Computed values

r2SCAN gives TiFeH4 (Cmcm) a volume per atom of 6.5 Å3/atom.

r2SCAN+rVV10 gives B2SeS2 (Cm, no. 8) a computed band gap of 2.38 eV.

r2SCAN predicts that Ca5Rh9Si4 (R-3m) has a ρ of 6.79 g cm⁻³, a decomposition energy (negative if stable) of -44 meV per atom, a cohesive energy Ec of 5.16 eV atom⁻¹ and a density of states at the Fermi energy of 0.27 per eV per atom.

PBE gives Li3NdSb2 (P-3m1) a ΔHf of -0.86 eV atom⁻¹.